First-principles data

InGaZnO₄ in the amorphous state, Ga atom (bonded to 4 O; 2.54 Å from the defect) at an O vacancy holding two H (charge +2; as one H on metal and a hydroxyl; the missing O was bonded to 3 In and 1 Ga; nearest metals In at 2.1 Å, In at 2.2 Å, Ga at 2.3 Å, In at 2.4 Å and Ga at 3.4 Å); r²SCAN (remark: not checked against measurements; a learned potential made the glass; without the cell's charged background, about 0.2 eV higher per unit of positive charge; with the core hole its sign may differ); initial-state Ga 1s core-level shift (CLS) from the mean Ga binding energy in the defect-free film: 0.25 eV; initial-state contribution to the Ga 1s binding energy shift, referenced to the same atom with no defect present: 0.34 eV
Ga₂O₃ in the amorphous state, Ga atom (neighbours O at 1.85, 1.85, 1.87 and 1.87 Å; nearest metal Ga at 2.89 Å), defect-free, melt-quenched sample 1; r²SCAN (remark: not checked against measurements; a learned potential made the glass); initial-state Ga 1s core-level shift (CLS) from the mean Ga binding energy in the defect-free film: 0.28 eV